DFT results

optPBE-vdW gives a sheet of CoTeBr (C2/m) (5 layers) a valence band maximum below the vacuum level of 5.19 eV. r2SCAN predicts that a (100) slab of NbZrNO3 (P21, monoclinic) (5.0 Å slab) has a valence band maximum below the vacuum level of 7.16 eV. HSE12s gives a (010) slab of Ba2SiO2S2 (P21/m, monoclinic) (15.1 Å slab) a valence band maximum below the vacuum level of 6.16 eV. r2SCAN gives a (010) slab of B3PAsSb (Cm, monoclinic) (6.8 Å slab) a valence band maximum below the vacuum level of 5.51 eV. PBEsol+D3(BJ) predicts that a sheet of SbSeCl (R-3m, rhombohedral) (5-layer stack) (remark: doubtful) has a valence band maximum below the vacuum level of 6.36 eV. HSE06 predicts that a (100) film of CdCsAs (with a thickness of about 9 Å, orientation given in the ordered crystal's own axes) has a valence band maximum below the vacuum level of 3.13 eV. HSE06 predicts that a (10-10) slab of TiTl2LiCl6 (R-3, rhombohedral) (8.0 Å slab) has a valence band maximum below the vacuum level of 5.81 eV. PBEsol predicts that the (101) surface of Ag2HgI4 (I-42m) (22.6 Å film) has a valence band maximum below the vacuum level of 5.76 eV. HSE12s+SOC gives a (110) slab of strontium pyrotantalate (C2/m, monoclinic) (11.2 Å slab) a valence band maximum below the vacuum level of 7.31 eV. GAM predicts that a (100) slab of ScGeTaO6 (P42nm, tetragonal) (9.3 Å slab) has a valence band maximum below the vacuum level of 7.63 eV. HSE06 predicts that the (110) surface of ZnPo (F-43m) (6.7 Å film) has a valence band maximum below the vacuum level of 5.22 eV. r2SCAN+rVV10 gives a (100) slab of ordered PdSe0.5S1.5 (P21, monoclinic) (11.5 Å slab) a valence band maximum below the vacuum level of 4.98 eV. HSE06@PBE predicts that the (100) surface of Cd3SSeTe (Imm2) (4.4 Å film) has a valence band maximum below the vacuum level of 5.85 eV. PBEsol gives a (11-20) slab of Zn2CdS3 (R3m, rhombohedral) (7.8 Å slab) a valence band maximum below the vacuum level of 6.12 eV. r2SCAN+D3(BJ)+SOC predicts that the (100) surface of α-YSF (P4/nmm) (14.9 Å film) has a valence band maximum below the vacuum level of 5.80 eV. HSE06 predicts that a (11-20) slab of SnGe8C (R3m, rhombohedral) (3.9 Å slab) has a valence band maximum below the vacuum level of 4.54 eV. PBEsol predicts that a sheet of ZnYPS has a valence band maximum below the vacuum level of 6.20 eV. HSE06 gives a (100) slab of CaCs2I4 (I4/mmm, tetragonal) (15.1 Å slab) a valence band maximum below the vacuum level of 6.08 eV. HISS+SOC predicts that the (110) surface of CaYAuSn (F-43m) (5.2 Å film) has a valence band maximum below the vacuum level of 3.54 eV. HSE06+D3(BJ) gives a sheet of SnZrSe4 (Pmn21, orthorhombic) (2-layer stack) a valence band maximum below the vacuum level of 6.36 eV. vdW-DF-cx gives a (110) slab of Y4N2STe2 (C2/m, monoclinic) (11.1 Å slab) a valence band maximum below the vacuum level of 4.56 eV. HISS predicts that the (100) surface of Sr2CoTcO6 (I4/m) (8.2 Å film) (remark: not the ground state; doubtful: this k-mesh is coarse for a metal) has a valence band maximum below the vacuum level of 6.14 eV. PBEsol gives a neutral manganese-on-magnesium antisite defect in a sheet of MnMg2Cl6 (supercell of 27 atoms) a valence band maximum below the vacuum level of 6.22 eV. HISS gives a (110) film of SnCsS3 (thickness ≈ 7 Å, Se substituted for the outermost S) a valence band maximum below the vacuum level of 6.11 eV.